{"formula": "La₂Co₄SbAs₃", "sg": "Amm2", "xc": "DFT (LDA)", "density of states within about 0.4 eV of the Fermi energy [states/eV per atom]": 0.844, "spin polarization P close to the Fermi level [%]": -27.01, "highest spin moment of any atom [μ_B]": 0.756}
{"formula": "YRh", "sg": "P2₁/m", "xc": "r2SCAN+SOC", "density of states within about 0.4 eV of the Fermi energy [states/eV per atom]": 0.404}
{"formula": "FePt", "sg": "Fddd", "xc": "hybrid DFT (HSE06)", "density of states within about 0.4 eV of the Fermi energy [states/eV per atom]": 0.430, "spin polarization P close to the Fermi level [%]": -46.32, "highest spin moment of any atom [μ_B]": 3.572, "lab value": "FePt (chemically ordered): ordered moment = 2.8 μB (for Fe, neutron diffraction)"}
{"formula": "Sc₃Hf₂AlRh₆", "sg": "Immm", "xc": "hybrid DFT (HSE06)", "density of states within about 0.4 eV of the Fermi energy [states/eV per atom]": 0.431, "highest phonon frequency at q = 0 for the cell used in the calculation [cm⁻¹]": 290.7}